Calculated properties

Calculations on Fe on Ba's site in rhombohedral BaTiO3 (R3m) (with the pure elements as reservoirs) with r²SCAN with HSE06 band edges (remark: not checked against measurements) yield a formation energy with Fermi level in mid gap of 5.12 eV and a most stable charge with Fermi level in mid gap of 1 e.